First-principles data

[CCSD(T)//ωB97X-D3(BJ)] gas-phase electron-impact process BCl3·thf + e⁻ → BCl3⁺ + thf + 2 e⁻, thf: tetrahydrofuran (remark: not checked against measurements): thermochemical threshold energy at 0 K = 12.34 eV
[LAK on r2SCAN geometries] non-crystalline In–Ga–Zn oxide with [In]:[Ga]:[Zn] = 1:4:1, Ga atom (neighbours O at 1.88, 1.90, 1.94 and 2.34 Å; nearest metal Zn at 2.84 Å; 1.65 Å from the defect) with the most spin in its sphere at an O vacancy (charge +1; the missing O was bonded to 2 Ga and 1 Zn; nearest metals Ga at 1.7 Å, Zn at 1.7 Å, Ga at 2.9 Å, Ga at 3.1 Å and Ga at 3.3 Å) (remark: a learned potential made the glass; this form is never the stable one in HSE06): net s spin on the atom (in its PAW sphere) = 0.124 electrons, net p spin on the atom (in its PAW sphere) = 0.089 electrons, net d spin on the atom (in its PAW sphere) = 0.003 electrons
[r2SCAN meta-GGA] Ni substituting for Al at the (112)[1-10] symmetric tilt grain boundary in θ-CuAl2, substituting for Al 0.5 Å from the boundary plane, one solute atom per 0.83 nm² (remark: not checked against measurements): segregation energy from a substitutional site in bulk CuAl2 (negative if bound) = -1.05 eV
[r2SCAN on r2SCAN+rVV10 geometries] clean (101) face of TiO2 in the anatase structure, surface Ti atom (bonded to 5 O, and to F of the adsorbate; 0.7 Å below the adsorbate-free surface's top heavy atom; one of 2 alike) beside intact adsorbed ClF3, coverage = 0.86/nm2 (remark: at best metastable, as a reacted form is lower): Bader charge of Ti (ground state) = 2.30 e, Bader charge of Ti (with the core hole, counting its charge) = 2.10 e
[r2SCAN+rVV10] vacancy-compensated Tb-doped Hf0.5Zr0.5O2 in the antipolar Pbca structure, 6.25% Tb on cation sites, 1.56% V_O on O sites, zero pressure, one Hf15Zr15Tb2O63 SQS (remark: not checked against measurements): shortest edge of the pseudocubic cell = 5.030 Å, middle edge of the pseudocubic cell = 5.096 Å, longest edge of the pseudocubic cell = 5.256 Å
[r2SCAN with a full core hole] amorphous In-Zn mixed oxide with a molar In-to-Zn ratio of 1:1, O atom (of those within 4 Å) whose 1s level changes most at an O vacancy (charge 0) (remark: such values missed their lab check; a learned potential made the glass; some sites may ionize in a larger cell; some sites aren't minima in HSE06; some sites include a lasting rearrangement of the glass): centroid of the O K-edge absorption (over 528 to 548 eV, with 1 eV broadening, calibrated to ZnO's measured peak, mean over the 3 sites where it's bonded to 3 In and 1 Zn) = 538.46 eV, centroid of the O K-edge absorption (over 528 to 548 eV, with 1 eV broadening, calibrated to ZnO's measured peak, mean over the 7 sites where it's bonded to 1 In and 3 Zn) = 538.51 eV, shift of the onset of the O K-edge absorption (relative to the same atom without the defect, mean over 25 sites) = -0.21 eV, shift of the onset of the O K-edge absorption (relative to the same atom without the defect, lowest of 25 sites) = -0.74 eV, shift of the onset of the O K-edge absorption (relative to the same atom without the defect, highest of 25 sites) = 0.33 eV, scatter (1σ) of the shift of the onset of the O K-edge absorption (over 25 sites) = 0.25 eV
[r2SCAN meta-GGA] Nb2N (space group P-31m), nitrogen-site osmium (Os_N), most stable of the symmetry-inequivalent sites (remark: not checked against measurements): solution energy (against bulk Os and N2) = 7.53 eV
[rev-vdW-DF2] Al(N(CH3)2)2Cp adsorbed on Al-terminated D023-ZrAl3(110) (remark: this method missed its lab check): formation energy (against Al(N(CH3)2)2Cp(g)) = -3.08 eV, formation energy (against Al(s), CH4(g), NH3(g) and H2(g)) = 6.15 eV
[r2SCAN meta-GGA] NbSi2 (space group P6222), free-standing 1.32 nm thick (0001) film, 6 atomic layers (remark: not checked against measurements): excess energy over the bulk crystal (0 K) = 0.330 eV/atom, excess energy per nominal surface area (0 K) = 2.38 J/m²
[r2SCAN meta-GGA] B4 ZnO, zinc-site bismuth (Bi_Zn), M_tot = 1 μ_B at q = +2, M_tot = 0 μ_B at q = +1 (remark: one charge would lose its carrier to a band; such values missed their lab check): effective phonon energy (charge +2, along the +2/+1 configuration coordinate) = 32 meV, relaxation energy (charge +1, from the geometry of charge +2) = 0.55 eV, Huang Rhys factor (charge +1, from the geometry of charge +2) = 13, effective phonon energy (charge +1, along the +2/+1 configuration coordinate) = 35 meV, emission width at 0 K (electron capture at charge +2) = 0.39 eV
[HSE06 ΔSCF on r2SCAN+rVV10 geometries] bare diamond(100) with an (2×1) reconstruction of symmetric dimers, N atom (in C8H23HfN4; bonded to 2 C and Hf; N-C 1.45 Å, N-Hf 2.03 Å) of reacted Hf(NMe2)4 (split into C8H23HfN4 (on C) and H (on C)), coverage = 0.99/nm2 (remark: its lab check passed, but had no case like this; other products may be lower): core-level N 1s binding energy (from the vacuum level of the adsorbate-free surface, calibrated to one measured line) = 403.31 eV
[detailed balance with unit sticking on r2SCAN+rVV10//rev-vdW-DF2] NiCl2 adsorbed on the Al-terminated Ni2Al3(10-11) surface (remark: the same calculation in rev-vdW-DF2 missed its lab check on binding energies): log10 of the desorption rate constant in s⁻¹ (200 °C) = -39.6, log10 of the desorption rate constant in s⁻¹ (300 °C) = -29.8, log10 of the desorption rate constant in s⁻¹ (400 °C) = -22.9
[r2SCAN with semicore states] non-crystalline In–Ga–Zn oxide with [In]:[Ga]:[Zn] = 2:3:1, Ga atom (bonded to 4 O at 1.83 to 1.86 Å) (the 2nd highest in coupling of 3 such), pristine, quenched model 7 (remark: such values missed their lab check; a learned potential made the glass): quadrupole coupling C_Q of ⁷¹Ga = 13.2 MHz
[HSE06+D3(BJ)//r2SCAN+rVV10] Fe_4 cluster on monolayer MoSe2, unreacted adsorbed state (remark: the same calculation in r2SCAN+rVV10 missed its lab check; rests on an intact structure that is metastable against reacting with the surface; the program warned about an electronic state; the flat form isn't level): energy of the heaped or upright form less the flat-lying form = 0.04 eV
[HSE06 hybrid DFT] β-Si3N4 (space group P63/m), C on Si's site next to Ti on Si's site, charge -3, spin 1/2, about C1 symmetry, nucleus: N with 1 C at 1.43 Å, 1 Si at 1.70 Å and 1 Ti at 1.91 Å, 1.91 Å from the atom with the most spin: principal ¹⁴N hyperfine value (smallest in size) = -4.46 MHz, principal ¹⁴N hyperfine value (middle in size) = -5.42 MHz, principal ¹⁴N hyperfine value (largest in size) = -6.99 MHz, core-polarization part of the isotropic ¹⁴N hyperfine coupling = 1.31 MHz
[DD-PBE0 on HSE06 geometries] diamond cubic Si (space group Fd-3m), chromium at an interstitial site neighboring a substitutional gold atom (Cr_i–Au_Si), charge -1, spin 2, about Cs symmetry, nucleus: Cr with 9 Si at 2.48 to 2.80 Å and 1 Au at 2.59 Å, part of the defect and with the most spin (remark: not checked against measurements; sensitive to the k-mesh; rough, as it's sensitive to the k-mesh; the sign means little, as η is near 1): quadrupole coupling eQVzz/h of ⁵³Cr = -7.09 MHz
[HSE06 hybrid DFT] B-Nb2O5 (space group C2/c), Au on Nb's site (remark: spin-orbit coupling matters here, and is left out; less sure for a partly filled d or f shell; the host's gap is unsure): transition level above valence band (+4/+3) = 0.56 eV, transition level below conduction band (+4/+3) = 3.52 eV, transition level above valence band (+3/+2) = 1.18 eV, transition level below conduction band (+3/+2) = 2.90 eV, transition level above valence band (+2/0) = 1.26 eV, transition level below conduction band (+2/0) = 2.82 eV
[ωB97M-V/SMD//B3LYP-D4] breaking of the Ge-O bond by HCl(aq) in germanium silicate modeled as the cluster GeF3-OSi(OH)3, associative reaction path, 1 M etchant as a preformed complex, 3 added explicit waters (remark: this method missed its lab check): electronic energy of the fourth transition state relative to the separated reactants (H transfer) = -88.2 kJ/mol, electronic energy of the fourth intermediate relative to the separated reactants (adduct) = -88.8 kJ/mol, electronic energy of the fifth transition state relative to the separated reactants (Ge-O breaks) = -81.6 kJ/mol, electronic energy of the product complex relative to the separated reactants = -110.3 kJ/mol
[r2SCAN+rVV10 with HSE06 band edges + a hydrogenic model with r2SCAN's band mass] Ge4Se3S (space group P-1), germanium-site lithium (Li_Ge), ordered alloy, Wyckoff 2i, site coordination 1 S + 2 Se, d_avg = 2.53 Å (remark: this method missed its lab check): transition level above valence band (0/-1) = 0.04 eV, transition level below conduction band (0/-1) = 1.41 eV
[r2SCAN-D4//ωB97X-D3(BJ)] reactant complex of the gas-phase abstraction Ir(Me-amd)(CO)2 + H → Ir(CH3NC(CH3)NCH2)(CO)2 + H2, doublet; Me-amd: N,N'-dimethylacetamidinate (remark: not checked against measurements): enthalpy at 298 K relative to the separated reactants = -148.3 kJ/mol
[HSE06 hybrid DFT] monoclinic ZrO2, oxygen vacancy neighboring zirconium-site lanthanum (V_O–La_Zr), charge +2, spin 1/2, on the O site with 3 Zr at a mean 2.09 Å, about C1 symmetry, nucleus: La with 7 O at 2.24 to 3.00 Å, part of the defect, 3.29 Å from the atom with the most spin (remark: the isotropic part lacks core polarization): isotropic ¹³⁹La hyperfine coupling a = -6.83 MHz, axial ¹³⁹La hyperfine coupling b (A∥ = a + 2b) = 0.64 MHz
[HSE06 hybrid DFT] interstitial C near the SiO2 interfaces with the +c and −c polar faces of 4H-SiC (interface model 3), interface 1, 4H-SiC(0001) (Si face) against a-SiO2, site 4.9 Å into the SiO2, nearest neighbours 1 O + 1 Si for charge +2 and 1 O + 2 Si for charge -1 (remark: one site in one model; shallow levels aren't counted; includes a wider rearrangement of the stack; the defect moves or rebonds away from this site; its depth differs with its charge): stable charge with the Fermi level at the VBM of 4H-SiC = 2 e, stable charge with the Fermi level at the CBM of 4H-SiC = -1 e
[r2SCAN on rescaled PBEsol geometries] Pt (space group Fm-3m), free-standing (111) slab, 1.13 nm thick,, slab of 5 atomic layers, ordered Cl adlayer (7.5 atoms/nm²) on the top surface, 300 K, transport along [1-21] (remark: not checked against measurements; the adsorbed atoms are so close that they probably repel and overlap): ballistic conductance per width (Fermi level shifted by -0.2 eV) = 21.9 G₀/nm, ballistic conductance per width (Fermi level shifted by -0.1 eV) = 22.8 G₀/nm, ballistic conductance per width (Fermi level shifted by +0.1 eV) = 18.8 G₀/nm, ballistic conductance per width (Fermi level shifted by +0.2 eV) = 16.8 G₀/nm
[transition-state theory on rev-vdW-DF2 with r2SCAN+rVV10's prefactor] lone Ga adatom on an octahedrally coordinated (1T) HfS2 monolayer (remark: the same calculation in r2SCAN+rVV10 missed its lab check on barriers; only a scale, as the barrier is under 3 kT): rate per path of hopping in the easiest direction (250 °C) = 1.3e+11 s⁻¹, rate per path of hopping in the easiest direction (400 °C) = 2.3e+11 s⁻¹